Crystal & Space group & System & Theory & Mean Fermi velocity v$_F$ [×10⁵ m/s] \\
\hline
6R-CaGe2 & R-3m & r2SCAN structure & DFT (PBEsol) & 4.89 \\